First-principles data

We ran DFT-r2SCAN on Cu3Ta7O19 (space group P63/m) and found that its Vzz(Cu) is -8.52 ×10²¹ V/m², its asymmetry parameter η of the Cu EFG tensor is 0.41, its magnitude of the Cu quadrupole coupling constant is 45.3 MHz and its highest ν_NQR(Cu) is 23.3 MHz.
We ran DFT-r2SCAN on YSc2Mg (space group P4/mmm) and found that its Vzz(Mg) is -0.28 ×10²¹ V/m², its asymmetry parameter η of the Mg EFG tensor is 0.00, its magnitude of the Mg quadrupole coupling constant is 1.37 MHz and its highest ν_NQR(Mg) is 0.411 MHz.
We ran DFT-r2SCAN on Li2PbSnSeS3 (space group Cm) and found that its conduction-band effective mass is 0.55 m0.
We ran DFT-r2SCAN on HoCd3 (space group Cmcm) and found that its resistivity–mean free path product along the worst axis is 20.8 ×10⁻¹⁶ Ω m².